Crystal  Case  Theory  ¹³C Fermi contact term a [MHz]  Axial component b of the carbon-13 hyperfine tensor (A∥ = a + 2b) [MHz]  Atomic spin population (Voronoi partitioning) [electrons]  Site-projected net spin of s character (PAW sphere) [electrons]  p contribution to the site's PAW-sphere spin magnetisation [electrons]
4H-silicon carbide  complex formed by C-site Cl and a vacancy on the Si sublattice, 4H polytype, charge 0, spin 1/2, on the hexagonal site of C and the quasi-cubic site of Si, about C1 symmetry, nucleus: C with 4 Si at 1.87 to 1.90 Å, 2.93 Å from the atom with the most spin  HSE06  15.0  3.23  0.029  0.003  0.016